Calculated properties

Task: estimate the PBEsol result for InAlS$_3$ [R3c] (-2% biaxial strain in the (0001) plane).
Answer: orientationally averaged effective hole mass (harmonic average) 0.617 m₀

Q: What does AM05 give for AlNbO$_4$ (aluminum niobate) [P-4m2] (remark: doubtful)?
A: The orientationally averaged effective hole mass (harmonic average) is 1.026 m₀.